Relaxed structures from a DFT study of these cases:
- the reaction HfCl4 → HfCl3* + Cl* at a full inhibitor layer of (dimethylamino)dimethyl(3,3,3-trifluoropropyl)silane (bound by SiMe2(C2H4CF3)(NMe2) → SiC7H15NF3* + ½ H2; 1.9 per nm²) on bare Ru(0001)
- the reaction HfCl4 → HfCl4* (between the inhibitors) at a full inhibitor layer of (dimethylamino)dimethyl(3,3,3-trifluoropropyl)silane (bound by SiMe2(C2H4CF3)(NMe2) → SiC7H15NF3* + ½ H2; 1.9 per nm²) on bare Ru(0001)
- the reaction [C7H15F3NSi]* + HfCl4 → Cl* + [C7H15F3NSi]HfCl3* at a full inhibitor layer of (dimethylamino)dimethyl(3,3,3-trifluoropropyl)silane (bound by SiMe2(C2H4CF3)(NMe2) → SiC7H15NF3* + ½ H2; 1.9 per nm²) on bare Ru(0001)
- HfCl4 adsorbed on a full inhibitor layer of (dimethylamino)dimethyl(3,3,3-trifluoropropyl)silane (bound by SiMe2(C2H4CF3)(NMe2) → SiC7H15NF3* + ½ H2; 1.9 per nm²), less one molecule per cell, on bare Ru(0001)
- the reaction HfCl4 → HfCl3* + Cl* at a full inhibitor layer of (dimethylamino)dimethyl(3,3,3-trifluoropropyl)silane (bound by SiMe2(C2H4CF3)(NMe2) → SiC7H15NF3* + ½ H2; 1.9 per nm²), less one molecule per cell, on bare Ru(0001)

They can include metastable forms and reference structures, such as a clean host or a free molecule. Learned potentials proposed many of the starting structures, and made any amorphous part.

A slab (C21Cl4F9H45HfN3Ru100Si3), relaxed in r2SCAN+rVV10 with the first 50 atoms held:
186
Lattice="13.485 0 0 -6.7425 11.6784 0 0 0 27.5" pbc="T T F"
Ru 0 1.557 6
Ru 2.697 1.557 6
Ru 5.394 1.557 6
Ru 8.091 1.557 6
Ru 10.788 1.557 6
Ru -1.349 3.893 6
Ru 1.348 3.893 6
Ru 4.045 3.893 6
Ru 6.742 3.893 6
Ru 9.439 3.893 6
Ru -2.697 6.229 6
Ru 0 6.229 6
Ru 2.697 6.229 6
Ru 5.394 6.229 6
Ru 8.091 6.229 6
Ru -4.046 8.564 6
Ru -1.349 8.564 6
Ru 1.348 8.564 6
Ru 4.045 8.564 6
Ru 6.742 8.564 6
Ru -5.394 10.9 6
Ru -2.697 10.9 6
Ru 0 10.9 6
Ru 2.697 10.9 6
Ru 5.394 10.9 6
Ru 1.348 0.779 8.126
Ru 4.045 0.779 8.126
Ru 6.742 0.779 8.126
Ru 9.439 0.779 8.126
Ru 12.136 0.779 8.126
Ru 0 3.114 8.126
Ru 2.697 3.114 8.126
Ru 5.394 3.114 8.126
Ru 8.091 3.114 8.126
Ru 10.788 3.114 8.126
Ru -1.349 5.45 8.126
Ru 1.348 5.45 8.126
Ru 4.045 5.45 8.126
Ru 6.742 5.45 8.126
Ru 9.439 5.45 8.126
Ru -2.697 7.786 8.126
Ru 0 7.786 8.126
Ru 2.697 7.786 8.126
Ru 5.394 7.786 8.126
Ru 8.091 7.786 8.126
Ru -4.046 10.121 8.126
Ru -1.349 10.121 8.126
Ru 1.348 10.121 8.126
Ru 4.045 10.121 8.126
Ru 6.742 10.121 8.126
Ru 2.694 1.551 10.218
Ru 5.392 1.556 10.245
Ru 8.087 1.552 10.249
Ru 10.787 1.564 10.238
Ru -1.347 3.886 10.245
Ru 9.46 3.893 10.204
Ru 0.002 6.24 10.244
Ru -4.049 8.558 10.24
Ru -1.351 8.566 10.246
Ru -5.4 10.896 10.249
Ru 0.001 1.564 10.256
Ru 1.343 3.879 10.254
Ru 4.037 3.883 10.254
Ru 6.743 3.903 10.258
Ru -2.72 6.216 10.267
Ru 2.698 6.241 10.253
Ru 5.39 6.235 10.264
Ru 8.105 6.219 10.271
Ru 1.356 8.577 10.258
Ru 4.038 8.565 10.256
Ru 6.748 8.56 10.258
Ru -2.697 10.901 10.257
Ru 0.001 10.895 10.259
Ru 2.689 10.89 10.256
Ru 5.399 10.905 10.259
Ru 1.358 0.766 12.29
Ru 4.059 0.779 12.284
Ru 6.713 0.796 12.29
Ru 9.454 0.761 12.275
Ru 12.124 0.794 12.29
Ru 2.722 3.142 12.316
Ru 5.412 3.111 12.292
Ru 8.082 3.091 12.317
Ru 10.813 3.075 12.348
Ru 4.054 5.41 12.312
Ru -1.34 5.484 12.288
Ru 1.312 5.468 12.255
Ru 6.693 5.462 12.312
Ru -2.672 7.769 12.29
Ru -0.034 7.769 12.276
Ru 5.4 7.787 12.287
Ru -4.04 10.148 12.283
Ru -1.382 10.134 12.285
Ru 4.078 10.147 12.307
Ru 6.734 10.154 12.28
Ru 0.002 3.117 12.412
Ru 2.694 7.774 12.363
Ru 8.086 7.834 12.398
Ru 1.315 10.143 12.391
Ru 9.423 5.466 12.536
C 9.532 3.788 13.76
H 8.491 3.211 14.03
C 3.103 3.953 14.261
H 4.67 10.273 14.385
H 3.02 5.042 14.451
C 2.699 7.651 14.517
H 1.625 0.713 14.598
N 8.222 8.029 14.594
H -4.353 9.945 14.63
H -1.012 10.04 14.593
N 0.115 3.253 14.718
H 4.062 3.631 14.699
H -1.377 4.758 14.671
Si 8.681 6.241 14.656
H -3.216 8.577 14.703
N 1.103 10.202 14.673
H 6.882 0.403 14.755
H 8.653 0.485 14.844
H 9.915 3.76 14.787
H 0.277 5.37 14.843
H 3.657 7.217 14.843
H -0.156 8.49 14.815
H 6.244 5.532 14.922
H 1.912 6.969 14.871
H 6.124 7.907 14.873
H 6.807 9.543 14.91
H 3.25 1.097 15.041
H -0.47 1.228 15.007
C -4.195 8.928 15.039
H 11.699 2.399 15.059
C -0.405 4.57 15.146
C -0.155 9.55 15.09
C 6.98 8.499 15.21
C 1.037 11.594 15.168
Si 1.839 3.068 15.301
Si 2.517 9.28 15.335
C 4.044 10.354 15.297
C 2.215 1.227 15.379
C -0.748 2.226 15.352
H 7.022 3.334 15.429
H 3.831 11.413 15.439
C 7.148 5.504 15.548
H -2.569 6.662 15.763
C -3.514 6.201 16.055
H -4.183 9.007 16.135
H 4.717 10.047 16.106
C 7.289 4.109 16.154
H -0.541 4.61 16.234
H -0.317 9.652 16.171
H 7.044 8.46 16.308
H 0.959 11.628 16.263
H -0.676 2.275 16.449
H 10.194 5.179 16.367
H 6.97 6.213 16.365
H 8.302 3.898 16.507
F -2.646 11.068 16.62
H -5.271 11.223 16.562
C 1.994 0.492 16.711
H 9.586 6.728 16.936
C 1.866 3.784 17.037
F 5.091 4.103 17.047
H 1.859 4.877 16.998
C 2.148 9.041 17.186
C 6.398 3.907 17.346
H 1.209 8.502 17.335
C 3.289 0.159 17.396
H 1.406 1.064 17.432
H 2.789 3.481 17.535
H 4.269 8.587 17.564
F 4.003 1.258 17.705
H 1.03 3.467 17.664
H 3.205 7.201 17.708
H 2.023 10.024 17.653
F 6.508 2.659 17.84
C 3.272 8.277 17.889
Cl 9.973 0.89 18.236
F 6.687 4.756 18.356
F -3.656 11.153 18.537
Cl 6.33 10.167 18.705
C 3.254 8.462 19.374
Hf 11.662 0.1 19.629
Cl -0.397 1.917 19.581
F 3.402 9.839 19.695
F 4.248 7.847 20.006
F 2.109 8.115 19.95
Cl 4.458 11.655 21.886

A slab (C21Cl4F9H45HfN3Ru100Si3), relaxed in r2SCAN+rVV10 with the first 50 atoms held:
186
Lattice="13.485 0 0 -6.7425 11.6784 0 0 0 27.5" pbc="T T F"
Ru 0 1.557 6
Ru 2.697 1.557 6
Ru 5.394 1.557 6
Ru 8.091 1.557 6
Ru 10.788 1.557 6
Ru -1.349 3.893 6
Ru 1.348 3.893 6
Ru 4.045 3.893 6
Ru 6.742 3.893 6
Ru 9.439 3.893 6
Ru -2.697 6.229 6
Ru 0 6.229 6
Ru 2.697 6.229 6
Ru 5.394 6.229 6
Ru 8.091 6.229 6
Ru -4.046 8.564 6
Ru -1.349 8.564 6
Ru 1.348 8.564 6
Ru 4.045 8.564 6
Ru 6.742 8.564 6
Ru -5.394 10.9 6
Ru -2.697 10.9 6
Ru 0 10.9 6
Ru 2.697 10.9 6
Ru 5.394 10.9 6
Ru 1.348 0.779 8.126
Ru 4.045 0.779 8.126
Ru 6.742 0.779 8.126
Ru 9.439 0.779 8.126
Ru 12.136 0.779 8.126
Ru 0 3.114 8.126
Ru 2.697 3.114 8.126
Ru 5.394 3.114 8.126
Ru 8.091 3.114 8.126
Ru 10.788 3.114 8.126
Ru -1.349 5.45 8.126
Ru 1.348 5.45 8.126
Ru 4.045 5.45 8.126
Ru 6.742 5.45 8.126
Ru 9.439 5.45 8.126
Ru -2.697 7.786 8.126
Ru 0 7.786 8.126
Ru 2.697 7.786 8.126
Ru 5.394 7.786 8.126
Ru 8.091 7.786 8.126
Ru -4.046 10.121 8.126
Ru -1.349 10.121 8.126
Ru 1.348 10.121 8.126
Ru 4.045 10.121 8.126
Ru 6.742 10.121 8.126
Ru 2.693 1.552 10.221
Ru 5.392 1.556 10.244
Ru 8.085 1.553 10.247
Ru 10.787 1.565 10.241
Ru -1.347 3.885 10.245
Ru 9.46 3.893 10.204
Ru 0.001 6.239 10.245
Ru -4.049 8.558 10.238
Ru -1.351 8.565 10.248
Ru 4.04 8.567 10.248
Ru -5.399 10.897 10.249
Ru 0.002 1.564 10.257
Ru 1.342 3.878 10.259
Ru 4.035 3.882 10.256
Ru 6.742 3.903 10.259
Ru -2.719 6.216 10.267
Ru 2.698 6.241 10.252
Ru 5.39 6.236 10.264
Ru 8.105 6.219 10.271
Ru 1.356 8.577 10.256
Ru 6.748 8.56 10.259
Ru -2.697 10.901 10.258
Ru 0.001 10.896 10.259
Ru 2.69 10.889 10.253
Ru 5.397 10.905 10.259
Ru 1.357 0.764 12.293
Ru 4.058 0.783 12.284
Ru 6.713 0.799 12.288
Ru 9.457 0.755 12.277
Ru 12.118 0.784 12.295
Ru 2.72 3.143 12.325
Ru 5.411 3.109 12.292
Ru 8.079 3.09 12.316
Ru 10.81 3.079 12.346
Ru 4.059 5.417 12.304
Ru -1.339 5.484 12.289
Ru 1.315 5.464 12.258
Ru 6.69 5.463 12.316
Ru -2.672 7.767 12.29
Ru -0.037 7.769 12.274
Ru 5.393 7.798 12.289
Ru -4.04 10.147 12.281
Ru -1.379 10.135 12.288
Ru 4.079 10.146 12.299
Ru 6.72 10.153 12.283
Ru -0.007 3.114 12.415
Ru 2.697 7.778 12.355
Ru 8.087 7.838 12.393
Ru 1.324 10.137 12.387
Ru 9.423 5.465 12.535
C 9.525 3.786 13.758
H 8.488 3.198 14.031
C 3.036 3.894 14.307
H 2.944 4.979 14.5
C 2.619 7.603 14.492
H -1.013 10.252 14.533
H 1.482 0.628 14.635
Si 8.642 6.245 14.636
N 8.221 8.041 14.586
H -4.317 9.939 14.631
H 7.077 0.496 14.722
N 0.069 3.219 14.725
H 4.006 3.585 14.729
H -1.392 4.756 14.69
H -3.205 8.549 14.691
N 1.108 10.205 14.659
H 4.393 10.591 14.682
H 8.852 0.394 14.838
H 9.909 3.757 14.785
H 6.178 5.547 14.832
H 1.8 6.919 14.754
H -0.312 8.627 14.795
H 0.274 5.33 14.872
H 3.544 7.131 14.857
H 6.125 7.946 14.872
H 6.815 9.574 14.88
H 3.14 0.992 14.974
H -0.568 1.204 14.977
H 11.63 2.404 15.036
C -4.177 8.916 15.033
C -0.215 9.686 15.054
C 1.173 11.597 15.144
C -0.426 4.542 15.167
C 6.986 8.535 15.197
C -0.824 2.203 15.335
Si 1.778 2.989 15.328
C 2.128 1.139 15.373
H 6.883 3.354 15.402
Si 2.41 9.176 15.417
C 7.068 5.527 15.479
C 3.951 10.206 15.613
H -2.643 6.633 15.81
C 7.217 4.135 16.093
C 9.891 6.165 16.07
H -4.158 8.985 16.129
H 4.703 9.582 16.101
H -0.391 9.829 16.129
H 1.084 11.637 16.239
H -0.564 4.576 16.255
H 6.865 6.242 16.284
H 7.053 8.511 16.297
H 3.766 11.066 16.263
H -0.765 2.233 16.432
H 8.247 3.907 16.369
H 10.114 5.138 16.368
F -2.633 11.044 16.6
H -5.229 11.124 16.62
C 1.99 0.423 16.726
H 1.385 6.713 16.906
H 9.487 6.672 16.954
H -0.03 7.752 16.977
C 1.798 3.642 17.089
H 1.818 4.733 17.099
F 5.105 4.088 17.18
C 1.878 8.803 17.204
C 3.33 0.174 17.361
C 6.427 3.985 17.354
C 0.967 7.595 17.396
H 1.401 0.986 17.454
F 4.032 1.313 17.538
Cl 9.689 2.006 17.568
H 2.708 3.306 17.588
H 0.948 3.33 17.702
H 2.817 8.619 17.741
H 1.437 9.684 17.68
F 6.627 2.716 17.908
F 6.778 4.853 18.309
F -3.528 11.26 18.561
C 0.76 7.217 18.837
F -0.045 6.135 18.943
Cl -0.121 11.582 18.967
Hf 8.344 1.39 19.383
F 1.917 6.904 19.454
F 0.187 8.206 19.549
Cl 9.814 0.061 20.545
Cl 7.847 3.081 20.863

A slab (C21Cl4F9H45HfN3Ru100Si3), relaxed in r2SCAN+rVV10 with the first 50 atoms held:
186
Lattice="13.485 0 0 -6.7425 11.6784 0 0 0 27.5" pbc="T T F"
Ru 0 1.557 6
Ru 2.697 1.557 6
Ru 5.394 1.557 6
Ru 8.091 1.557 6
Ru 10.788 1.557 6
Ru -1.349 3.893 6
Ru 1.348 3.893 6
Ru 4.045 3.893 6
Ru 6.742 3.893 6
Ru 9.439 3.893 6
Ru -2.697 6.229 6
Ru 0 6.229 6
Ru 2.697 6.229 6
Ru 5.394 6.229 6
Ru 8.091 6.229 6
Ru -4.046 8.564 6
Ru -1.349 8.564 6
Ru 1.348 8.564 6
Ru 4.045 8.564 6
Ru 6.742 8.564 6
Ru -5.394 10.9 6
Ru -2.697 10.9 6
Ru 0 10.9 6
Ru 2.697 10.9 6
Ru 5.394 10.9 6
Ru 1.348 0.779 8.126
Ru 4.045 0.779 8.126
Ru 6.742 0.779 8.126
Ru 9.439 0.779 8.126
Ru 12.136 0.779 8.126
Ru 0 3.114 8.126
Ru 2.697 3.114 8.126
Ru 5.394 3.114 8.126
Ru 8.091 3.114 8.126
Ru 10.788 3.114 8.126
Ru -1.349 5.45 8.126
Ru 1.348 5.45 8.126
Ru 4.045 5.45 8.126
Ru 6.742 5.45 8.126
Ru 9.439 5.45 8.126
Ru -2.697 7.786 8.126
Ru 0 7.786 8.126
Ru 2.697 7.786 8.126
Ru 5.394 7.786 8.126
Ru 8.091 7.786 8.126
Ru -4.046 10.121 8.126
Ru -1.349 10.121 8.126
Ru 1.348 10.121 8.126
Ru 4.045 10.121 8.126
Ru 6.742 10.121 8.126
Ru 2.694 1.552 10.221
Ru 5.391 1.556 10.245
Ru 8.086 1.552 10.247
Ru 10.786 1.565 10.242
Ru -1.348 3.885 10.246
Ru 9.459 3.893 10.205
Ru 0.002 6.238 10.246
Ru -4.049 8.558 10.237
Ru -1.351 8.565 10.247
Ru -5.399 10.896 10.248
Ru 0.002 1.564 10.256
Ru 1.343 3.878 10.259
Ru 4.035 3.881 10.257
Ru 6.742 3.904 10.258
Ru -2.719 6.215 10.268
Ru 2.697 6.241 10.252
Ru 5.391 6.235 10.263
Ru 8.105 6.219 10.273
Ru 1.356 8.576 10.256
Ru 4.039 8.566 10.25
Ru 6.748 8.561 10.259
Ru -2.697 10.902 10.258
Ru 0.002 10.895 10.259
Ru 2.691 10.889 10.252
Ru 5.397 10.905 10.26
Ru 1.356 0.765 12.29
Ru 4.058 0.784 12.285
Ru 6.713 0.796 12.289
Ru 9.455 0.756 12.277
Ru 12.119 0.786 12.294
Ru 2.72 3.143 12.326
Ru 5.412 3.111 12.294
Ru 8.078 3.092 12.317
Ru 10.809 3.078 12.349
Ru 4.061 5.418 12.302
Ru -1.339 5.483 12.289
Ru 1.316 5.464 12.259
Ru 6.69 5.464 12.314
Ru -2.672 7.766 12.288
Ru -0.036 7.767 12.274
Ru 5.395 7.797 12.288
Ru -4.04 10.146 12.281
Ru -1.38 10.135 12.286
Ru 4.078 10.147 12.299
Ru 6.722 10.152 12.283
Ru -0.005 3.112 12.413
Ru 2.699 7.778 12.359
Ru 8.088 7.839 12.394
Ru 1.325 10.136 12.386
Ru 9.423 5.465 12.536
C 9.524 3.789 13.761
H 8.485 3.205 14.034
C 3.035 3.889 14.311
H 2.94 4.973 14.507
C 2.662 7.622 14.504
H -1.023 10.163 14.53
H 1.503 0.608 14.64
Si 8.656 6.255 14.64
N 8.235 8.052 14.585
H -4.298 9.948 14.619
H 4.418 10.616 14.649
H 6.991 0.444 14.707
N 0.073 3.203 14.723
H 4.007 3.581 14.729
H -1.384 4.742 14.685
H -3.19 8.554 14.677
H -0.268 8.555 14.737
N 1.098 10.185 14.653
H 9.908 3.763 14.787
H 1.864 6.924 14.79
H 8.766 0.408 14.855
H 0.281 5.312 14.889
H 6.195 5.563 14.854
H 3.604 7.171 14.853
H 6.14 7.964 14.881
H 6.834 9.59 14.882
H 3.159 0.991 14.966
H -0.555 1.186 14.966
H 11.636 2.379 15.022
C -4.159 8.925 15.022
C -0.206 9.608 15.033
C 1.101 11.577 15.143
C -0.423 4.524 15.171
C 7.004 8.551 15.2
C -0.818 2.183 15.325
Si 1.782 2.974 15.327
C 2.148 1.126 15.372
H 6.923 3.374 15.434
Si 2.437 9.203 15.41
C 7.087 5.547 15.498
C 3.959 10.263 15.585
H -2.619 6.649 15.797
C 7.238 4.163 16.125
C -3.568 6.179 16.064
H -4.132 8.998 16.118
H -0.392 9.703 16.111
H 4.71 9.67 16.116
H 3.752 11.147 16.196
H 0.987 11.613 16.236
H -0.572 4.548 16.258
H 6.891 6.268 16.3
H 7.076 8.529 16.299
H -0.764 2.209 16.423
H 8.265 3.948 16.42
H 10.144 5.152 16.357
H -5.18 11.106 16.625
F -2.579 11.061 16.583
C 2.029 0.409 16.727
H 0.342 7.404 16.676
H 9.522 6.684 16.952
C 1.784 3.617 17.092
H 1.732 4.705 17.103
F 5.106 4.104 17.171
C 1.886 8.87 17.202
H 1.841 6.71 17.27
C 3.376 0.174 17.353
C 6.427 4.01 17.373
C 1.152 7.546 17.397
H 1.44 0.966 17.459
F 4.063 1.321 17.537
Cl 9.706 1.972 17.473
H 2.717 3.332 17.58
H 1.272 9.697 17.572
H 0.959 3.251 17.71
H 2.785 8.872 17.828
F 6.629 2.756 17.936
F 6.751 4.893 18.327
F -3.47 11.25 18.55
C 0.521 7.393 18.754
F -0.067 6.18 18.883
F -0.44 8.316 18.969
Cl -0.057 11.638 19.039
Hf 8.471 1.384 19.37
F 1.411 7.508 19.755
Cl 9.978 0.045 20.473
Cl 8.061 3.127 20.816

A slab (C21F9H45N3Ru100Si3), relaxed in r2SCAN+rVV10 with the first 50 atoms held:
181
Lattice="13.485 0 0 -6.7425 11.6784 0 0 0 27.5" pbc="T T F"
Ru 0 1.557 6
Ru 2.697 1.557 6
Ru 5.394 1.557 6
Ru 8.091 1.557 6
Ru 10.788 1.557 6
Ru -1.349 3.893 6
Ru 1.348 3.893 6
Ru 4.045 3.893 6
Ru 6.742 3.893 6
Ru 9.439 3.893 6
Ru -2.697 6.229 6
Ru 0 6.229 6
Ru 2.697 6.229 6
Ru 5.394 6.229 6
Ru 8.091 6.229 6
Ru -4.046 8.564 6
Ru -1.349 8.564 6
Ru 1.348 8.564 6
Ru 4.045 8.564 6
Ru 6.742 8.564 6
Ru -5.394 10.9 6
Ru -2.697 10.9 6
Ru 0 10.9 6
Ru 2.697 10.9 6
Ru 5.394 10.9 6
Ru 1.348 0.779 8.126
Ru 4.045 0.779 8.126
Ru 6.742 0.779 8.126
Ru 9.439 0.779 8.126
Ru 12.136 0.779 8.126
Ru 0 3.114 8.126
Ru 2.697 3.114 8.126
Ru 5.394 3.114 8.126
Ru 8.091 3.114 8.126
Ru 10.788 3.114 8.126
Ru -1.349 5.45 8.126
Ru 1.348 5.45 8.126
Ru 4.045 5.45 8.126
Ru 6.742 5.45 8.126
Ru 9.439 5.45 8.126
Ru -2.697 7.786 8.126
Ru 0 7.786 8.126
Ru 2.697 7.786 8.126
Ru 5.394 7.786 8.126
Ru 8.091 7.786 8.126
Ru -4.046 10.121 8.126
Ru -1.349 10.121 8.126
Ru 1.348 10.121 8.126
Ru 4.045 10.121 8.126
Ru 6.742 10.121 8.126
Ru 2.697 1.554 10.223
Ru 8.093 1.555 10.249
Ru 1.343 3.881 10.249
Ru 9.441 3.894 10.245
Ru -2.709 6.216 10.224
Ru 2.694 6.224 10.239
Ru -1.345 8.576 10.237
Ru 4.043 8.574 10.231
Ru -5.397 10.895 10.25
Ru 0.002 1.564 10.261
Ru 5.394 1.562 10.253
Ru 10.789 1.559 10.251
Ru -1.337 3.884 10.275
Ru 4.051 3.883 10.251
Ru 6.743 3.898 10.25
Ru -0.01 6.229 10.251
Ru 5.401 6.231 10.261
Ru 8.09 6.23 10.264
Ru -4.055 8.563 10.255
Ru 1.342 8.571 10.251
Ru 6.745 8.566 10.266
Ru -2.697 10.9 10.259
Ru -0.002 10.9 10.251
Ru 2.692 10.899 10.258
Ru 5.389 10.904 10.251
Ru 1.36 0.756 12.277
Ru 4.044 0.785 12.291
Ru 6.727 0.804 12.294
Ru 9.454 0.811 12.295
Ru 12.121 0.766 12.295
Ru 5.443 3.105 12.305
Ru 8.104 3.115 12.297
Ru 10.777 3.077 12.3
Ru 2.71 3.152 12.326
Ru 4.068 5.406 12.314
Ru 6.743 5.426 12.304
Ru -1.365 5.46 12.302
Ru 1.359 5.45 12.297
Ru -2.675 7.778 12.287
Ru 0.004 7.776 12.275
Ru 2.694 7.792 12.29
Ru 5.384 7.793 12.298
Ru -1.38 10.136 12.28
Ru -4.043 10.157 12.295
Ru 6.739 10.154 12.287
Ru 0.012 3.071 12.411
Ru 9.453 5.454 12.355
Ru 8.074 7.819 12.399
Ru 1.304 10.149 12.381
Ru 4.031 10.092 12.359
C 2.623 4.527 14.007
C -2.97 6.308 14.031
H -2.578 7.405 14.134
H 2.918 7.884 14.139
C 3.685 8.771 14.069
H 1.8 5.33 14.169
H 3.551 5.026 14.399
H -2.12 5.743 14.458
H 4.59 8.311 14.495
H -0.826 9.443 14.638
H 6.423 0.004 14.737
N 8.242 7.976 14.737
H -5.075 10.08 14.696
N 1.153 10.167 14.695
H 3.029 1.112 14.765
N 0.282 2.937 14.805
H 0.408 8.17 14.766
H -3.52 9.233 14.782
H 8.086 0.598 14.898
H 0.577 0.833 14.853
H 12.377 1.363 14.871
H 7.255 4.966 14.873
H 10.261 0.506 15.034
H -1.676 3.665 15.017
H 6.303 7.19 15.036
H 6.428 8.966 15.08
C -4.552 9.22 15.14
C 0.134 9.179 15.102
H -0.41 4.902 15.155
C 0.663 11.477 15.185
C -0.107 1.588 15.252
Si 1.995 3.321 15.282
H 8.988 3.312 15.307
Si 9.165 6.524 15.294
Si 2.824 9.823 15.334
C -0.678 3.877 15.415
C 6.913 8.03 15.373
C 3.067 1.807 15.613
H 4.088 2.215 15.601
C 7.937 5.172 15.709
C 3.662 11.413 15.796
H 4.734 11.222 15.858
F 6.603 2.585 16.031
C 8.585 3.869 16.164
H -0.014 9.178 16.19
H -4.55 9.337 16.231
F -2.423 10.999 16.272
H 0.54 11.472 16.275
H -0.136 1.523 16.352
H -0.701 3.774 16.509
H 7.335 5.573 16.534
H 6.998 8.016 16.469
H 4.335 7.472 16.636
H 1.815 7.988 16.586
H 10.063 0.111 16.763
H 1.497 5.231 16.824
H -2.761 7.748 16.829
H 1.932 0.425 16.855
C 2.823 1.053 16.92
C 7.594 2.977 16.857
H 9.4 4.032 16.875
C 1.939 4.238 16.929
C -3.497 6.947 16.933
C 2.561 8.733 16.879
C 3.963 0.141 17.288
F 8.182 1.859 17.339
H 2.968 4.367 17.281
H -2.964 6.07 17.314
C 3.745 7.933 17.434
F 5.071 0.819 17.641
F 5.327 9.704 17.606
H 1.39 3.712 17.715
H 9.272 7.247 17.704
H 2.095 9.307 17.688
H 2.689 1.72 17.775
F 7.004 3.58 17.912
H 3.392 7.119 18.073
C 4.699 8.719 18.287
F -3.1 11.021 18.33
F 5.671 7.925 18.79
F 4.088 9.304 19.333

A slab (C21F9H45N3Ru100Si3), relaxed in r2SCAN+rVV10 with the first 50 atoms held:
181
Lattice="13.485 0 0 -6.7425 11.6784 0 0 0 27.5" pbc="T T F"
Ru 0 1.557 6
Ru 2.697 1.557 6
Ru 5.394 1.557 6
Ru 8.091 1.557 6
Ru 10.788 1.557 6
Ru -1.349 3.893 6
Ru 1.348 3.893 6
Ru 4.045 3.893 6
Ru 6.742 3.893 6
Ru 9.439 3.893 6
Ru -2.697 6.229 6
Ru 0 6.229 6
Ru 2.697 6.229 6
Ru 5.394 6.229 6
Ru 8.091 6.229 6
Ru -4.046 8.564 6
Ru -1.349 8.564 6
Ru 1.348 8.564 6
Ru 4.045 8.564 6
Ru 6.742 8.564 6
Ru -5.394 10.9 6
Ru -2.697 10.9 6
Ru 0 10.9 6
Ru 2.697 10.9 6
Ru 5.394 10.9 6
Ru 1.348 0.779 8.126
Ru 4.045 0.779 8.126
Ru 6.742 0.779 8.126
Ru 9.439 0.779 8.126
Ru 12.136 0.779 8.126
Ru 0 3.114 8.126
Ru 2.697 3.114 8.126
Ru 5.394 3.114 8.126
Ru 8.091 3.114 8.126
Ru 10.788 3.114 8.126
Ru -1.349 5.45 8.126
Ru 1.348 5.45 8.126
Ru 4.045 5.45 8.126
Ru 6.742 5.45 8.126
Ru 9.439 5.45 8.126
Ru -2.697 7.786 8.126
Ru 0 7.786 8.126
Ru 2.697 7.786 8.126
Ru 5.394 7.786 8.126
Ru 8.091 7.786 8.126
Ru -4.046 10.121 8.126
Ru -1.349 10.121 8.126
Ru 1.348 10.121 8.126
Ru 4.045 10.121 8.126
Ru 6.742 10.121 8.126
Ru 2.694 1.552 10.22
Ru 5.391 1.555 10.244
Ru 8.085 1.553 10.247
Ru 10.787 1.564 10.24
Ru -1.347 3.886 10.245
Ru 9.46 3.893 10.203
Ru 0.002 6.239 10.247
Ru -4.05 8.558 10.239
Ru -1.351 8.565 10.248
Ru -5.4 10.896 10.249
Ru 0.002 1.563 10.256
Ru 1.343 3.878 10.259
Ru 4.034 3.882 10.257
Ru 6.742 3.904 10.258
Ru -2.719 6.215 10.267
Ru 2.698 6.242 10.253
Ru 5.391 6.235 10.263
Ru 8.104 6.219 10.271
Ru 1.357 8.577 10.259
Ru 4.039 8.565 10.251
Ru 6.748 8.56 10.26
Ru -2.698 10.901 10.258
Ru 0.001 10.896 10.259
Ru 2.69 10.889 10.253
Ru 5.397 10.904 10.26
Ru 1.357 0.765 12.291
Ru 4.057 0.785 12.284
Ru 6.713 0.801 12.286
Ru 9.457 0.755 12.275
Ru 12.118 0.784 12.294
Ru 2.719 3.145 12.325
Ru 5.411 3.111 12.292
Ru 8.08 3.093 12.313
Ru 10.811 3.078 12.344
Ru 4.063 5.42 12.303
Ru -1.339 5.484 12.29
Ru 1.316 5.463 12.26
Ru 6.691 5.463 12.312
Ru -2.673 7.766 12.29
Ru -0.037 7.77 12.275
Ru 5.394 7.795 12.29
Ru -4.041 10.145 12.283
Ru -1.381 10.136 12.288
Ru 4.078 10.146 12.299
Ru 6.72 10.152 12.284
Ru -0.007 3.111 12.413
Ru 2.693 7.782 12.364
Ru 8.085 7.831 12.394
Ru 1.323 10.144 12.39
Ru 9.422 5.466 12.537
C 9.533 3.788 13.757
H 8.497 3.2 14.024
C 3.007 3.912 14.304
H 2.879 4.994 14.494
C 2.613 7.636 14.511
H -1.033 10.267 14.519
H 1.561 0.625 14.594
N 8.213 8.025 14.588
H -4.365 9.941 14.62
H 7.029 0.509 14.726
N 0.068 3.199 14.726
H 3.987 3.64 14.726
H -1.394 4.733 14.684
Si 8.674 6.239 14.658
H -3.225 8.576 14.693
H -0.325 8.64 14.747
N 1.087 10.229 14.665
H 4.368 10.633 14.699
H 8.803 0.429 14.848
H 9.911 3.76 14.786
H 1.802 6.946 14.781
H 0.269 5.309 14.881
H 6.232 5.566 14.943
H 3.544 7.171 14.871
H 6.12 7.882 14.879
H 6.772 9.526 14.877
H 3.188 1.012 15.035
H -0.545 1.179 14.976
H 11.636 2.36 15.011
C -4.204 8.925 15.031
C -0.237 9.693 15.035
C -0.432 4.52 15.168
C 6.967 8.492 15.199
C 1.13 11.622 15.155
C -0.82 2.176 15.327
Si 1.777 2.98 15.331
C 2.153 1.136 15.377
H 7.013 3.344 15.369
Si 2.393 9.211 15.429
C 7.142 5.507 15.557
C 3.928 10.249 15.631
H -2.565 6.656 15.745
C -3.509 6.198 16.046
C 7.264 4.095 16.125
H -4.188 9.003 16.125
H 4.683 9.628 16.122
H -0.432 9.803 16.11
H 1.034 11.667 16.249
H -0.577 4.55 16.256
H 7.036 8.474 16.298
H 3.735 11.107 16.281
H -0.772 2.209 16.425
H 10.202 5.174 16.35
H 6.988 6.197 16.395
H 8.269 3.874 16.495
F -2.677 11.006 16.616
H -5.309 11.115 16.553
C 1.942 0.391 16.706
H 0.153 7.53 16.677
H -3.879 6.719 16.935
F 5.045 4.058 16.966
C 1.788 3.615 17.097
H 1.755 4.704 17.12
H 1.623 6.715 17.183
C 1.808 8.868 17.208
C 6.344 3.854 17.288
C 3.242 0.074 17.394
H 1.346 0.955 17.427
C 0.995 7.587 17.372
H 2.717 3.311 17.581
H 1.246 9.725 17.598
F 3.935 1.181 17.719
F 6.443 2.587 17.739
H 0.958 3.255 17.712
H 2.704 8.799 17.833
F 6.61 4.665 18.333
F -3.699 11.054 18.527
C 0.405 7.412 18.743
F -0.266 6.241 18.838
F -0.473 8.392 19.042
F 1.34 7.411 19.71
